Simulation summary

Crystal; Space group; Method; Result
hexagonal Ni3Fe; P63/mmc; r²SCAN; energy of formation -0.12 eV per atom
monoclinic NiCo2B2; C2/m; r²SCAN; volume 8.3 Å³ per atom